DFT results

Calculations on ordered Al0.5Ga0.5Co in Fm-3m, No. 225 with HSE06 yield a computed band gap of 0.0 eV.

Calculations on CoVO3 in Cmcm with PBEsol+U yield a computed band gap of 2.6 eV.

Calculations on AlInZnSe3Te in P1, No. 1 with r2SCAN yield a computed band gap of 1.8 eV.

With HSE06, we obtain for intermetallic AgInSn in R-3m, No. 166 a computed band gap of 0.0 eV.

Calculations on the bismuth niobium oxide BiNbO4 in Pbcn, No. 60 (constrained to the BiVO4 lattice) with r²SCAN+D3(BJ) yield a computed band gap of 2.8 eV. Measurements on unstrained BiNbO4 (phase not stated) find a band gap of 2.6 eV.

Calculations on ZnMnSr2O2Se2 in Cm, No. 8 (constrained to the Sr2MnZnO2S2 lattice) with HSE06 yield a computed band gap of 3.0 eV.

Calculations on the sodium magnesium arsenide NaMgAs in P4/nmm, No. 129 with BEEF-vdW yield a computed band gap of 1.0 eV.

With r²SCAN+D3(BJ)-ATM, we obtain for GaNaFr2Cl5F in I4mm, No. 107 (sheared by +5.4% between the [110] and [001] axes) a computed band gap of 3.6 eV.

Calculations on ordered In0.5Al0.5Te in Cm, No. 8 with evGW0@r²SCAN yield a computed band gap of 1.1 eV.

With PBEsol+D3, we obtain for Zn3PbTe2Se2 in Cmm2, No. 35 a computed band gap of 0.6 eV.

With r2SCAN, we obtain for the scandium indium oxide Sc7InO12 in Pm, No. 6 a computed band gap of 3.2 eV.

With PBE0, we obtain for the potassium lithium zinc selenide KLiZnSe2 in I-4m2, No. 119 (constrained to the KLiZnS2 lattice) a computed band gap of 3.9 eV.

Calculations on the cesium yttrium lutetium fluoride CsYLuF7 in Amm2, No. 38 with PBEsol yield a computed band gap of 6.4 eV.

With rVV10, we obtain for HgPb4STe4 in R3m, No. 160 a computed band gap of 0.3 eV.

With HSE06, we obtain for ordered Ba2Sn0.5Si0.5S4 in Pm, No. 6 a computed band gap of 3.5 eV.

Calculations on PdCuNiSn2 in P3m1 with HISS yield a computed band gap of 0.0 eV.